formula; symmetry; case; method; result
Nb4Sr2BaO8Te; P21/m, #11; temperature: 300; r²SCAN; lattice thermal conductivity κL in the c direction at 300 K from the phonon BTE with the r2SCAN functional 1.43 W/(m·K)
Al2ZnGeAs4; I-42m, #121; temperature: 300; r²SCAN; lattice thermal conductivity κL in the c direction at 300 K from the phonon BTE with the r2SCAN functional 28.85 W/(m·K)
sodium actinium oxide (NaAcO2); P21/c, #14; temperature: 300; r2SCAN+rVV10; lattice thermal conductivity κL in the c direction at 300 K from the phonon BTE with the r2SCAN functional 2.04 W/(m·K)
platinum selenide (PtSe); P42/mmc, #131; temperature: 300; r²SCAN; "lattice thermal conductivity κL in the c direction at 300 K from the phonon BTE with the r2SCAN functional 34.51 W/(m·K); r2SCAN isotope effect P = (κ_pure − κ_nat)/κ_nat on the lattice thermal conductivity at 300 K 2.6 %"
GaBiGe2Te6; R3, #146; temperature: 300; r2SCAN+rVV10; lattice thermal conductivity κL in the c direction at 300 K from the phonon BTE with the r2SCAN functional 0.53 W/(m·K)
CsAsTe; P-421c, #114; temperature: 300; r2SCAN+rVV10; lattice thermal conductivity κL in the c direction at 300 K from the phonon BTE with the r2SCAN functional 0.14 W/(m·K)
barium strontium silicide (BaSrSi); F-43m, #216; temperature: 300; r2SCAN+rVV10; lattice thermal conductivity κL in the c direction at 300 K from the phonon BTE with the r2SCAN functional 4.01 W/(m·K)
Lu2HfO5; Cmcm; temperature: 300; r²SCAN; lattice thermal conductivity κL in the c direction at 300 K from the phonon BTE with the r2SCAN functional 14.86 W/(m·K)
calcite-type GaBO3; -; temperature: 300; r²SCAN; lattice thermal conductivity κL in the c direction at 300 K from the phonon BTE with the r2SCAN functional 17.47 W/(m·K)
lutetium magnesium gallium oxide (LuMgGaO4); R3m, #160; temperature: 300; r²SCAN; lattice thermal conductivity κL in the c direction at 300 K from the phonon BTE with the r2SCAN functional 14.54 W/(m·K)
Cu2ZnTiTe4; P-42m; temperature: 300; r²SCAN; lattice thermal conductivity κL in the c direction at 300 K from the phonon BTE with the r2SCAN functional 5.03 W/(m·K)
CaB2O4-I; -; temperature: 300; r²SCAN; lattice thermal conductivity κL in the c direction at 300 K from the phonon BTE with the r2SCAN functional 2.12 W/(m·K)
barium lanthanum copper telluride (BaLaCuTe3); Pnma, #62; temperature: 300; r²SCAN; lattice thermal conductivity κL in the c direction at 300 K from the phonon BTE with the r2SCAN functional 0.85 W/(m·K)
barium samarium platinum oxide (BaSm2PtO5); P4/mbm, #127; temperature: 300; r²SCAN; lattice thermal conductivity κL in the c direction at 300 K from the phonon BTE with the r2SCAN functional 3.67 W/(m·K)
zircon-type YAsO4; I41/amd; temperature: 300; r²SCAN; "lattice thermal conductivity κL in the c direction at 300 K from the phonon BTE with the r2SCAN functional 17.96 W/(m·K); κ_lat/α_linear (r2SCAN, 300 K) 3.52 MW/m"
lead telluride (PbTe2); Pa-3, #205; temperature: 300; r²SCAN; lattice thermal conductivity κL in the c direction at 300 K from the phonon BTE with the r2SCAN functional 0.41 W/(m·K)
Ta2Dy2Pb3BaO12; P21, #4; temperature: 300; r²SCAN; lattice thermal conductivity κL in the c direction at 300 K from the phonon BTE with the r2SCAN functional 1.13 W/(m·K)
actinium aluminum oxide (AcAlO3); Pm-3m, #221; temperature: 300; r²SCAN; lattice thermal conductivity κL in the c direction at 300 K from the phonon BTE with the r2SCAN functional 15.80 W/(m·K)
AlZnON; R3m, #160; temperature: 300, grain: 20; r²SCAN; lattice thermal conductivity κL in the c direction at 300 K from the phonon BTE with the r2SCAN functional 42.37 W/(m·K)
chalcopyrite SnBeP2; -; temperature: 300; r²SCAN; "lattice thermal conductivity κL in the c direction at 300 K from the phonon BTE with the r2SCAN functional 33.20 W/(m·K); r2SCAN isotope effect P = (κ_pure − κ_nat)/κ_nat on the lattice thermal conductivity at 300 K 18.3 %"
Tl3GeTe3; R-3; temperature: 300; r2SCAN+rVV10; lattice thermal conductivity κL in the c direction at 300 K from the phonon BTE with the r2SCAN functional 0.27 W/(m·K)
ScAsTe3; C2/m, #12; temperature: 300; r2SCAN+rVV10; lattice thermal conductivity κL in the c direction at 300 K from the phonon BTE with the r2SCAN functional 1.08 W/(m·K)
MgAg2SiTe4; I-42m, #121; temperature: 300; r²SCAN; lattice thermal conductivity κL in the c direction at 300 K from the phonon BTE with the r2SCAN functional 0.94 W/(m·K)
Ga2SbP; I-42d, #122; temperature: 300; r²SCAN; lattice thermal conductivity κL in the c direction at 300 K from the phonon BTE with the r2SCAN functional 25.95 W/(m·K)